Computed values

DFT-PBEsol predicts that Li3NbO8 (space group I-42m, No. 121) has a ΔE_f of -1.47 eV atom⁻¹. DFT-PBEsol gives La2ScAlO6 (space group R-3, No. 148) (remark: doubtful: it includes the strain energy of another functional's geometry) a ΔE_f of -3.52 eV atom⁻¹.